DFT results

* surface step NbBr5* + H* → NbBr4* + HBr* on the Si-terminated NbSi2(10-12) surface carrying 9.8 preadsorbed H per nm², slab area 1.53 × 10⁻¹⁴ cm² per cell: rev-vdW-DF2 (remark: this method missed its lab check on clean surfaces' barriers; the surface itself rearranges; the layer rearranges into a higher form than its reference, and a lower one may exist; it may split as it lands; the barrier may be too high, as the path starts above the reactants' lowest state; the saddle has no imaginary mode on a rigid slab) activation barrier from the separately adsorbed reactants 1.79 eV